Simulation summary

According to r2SCAN, ZnSe [F-43m] (on the lattice of ZnS) has an electron effective mass of 0.15 m0. In the lab, unstrained ZnSe (zincblende, F-43m) shows an electron mass of 0.17 m_e (300 K, density-of-states).